Calculated properties

Ba3SbP in P21/c by r²SCAN+rVV10 shifted to the HSE06 gap -> long-wavelength limit of the optical refractive index n∞ 2.94, ion-clamped dielectric constant 8.67, 589 nm refractive index 3.62, zero-frequency electronic birefringence Δn(0) 0.184, birefringence Δn at 589 nm 0.443, photon energy at which the direct absorption coefficient reaches 1 μm⁻¹ 1.45 eV